DFT results

orthorhombic Na2NpO4 in Cmmm, No. 65; r2SCAN; shear modulus G 28 GPa; Young's modulus (Y) 69 GPa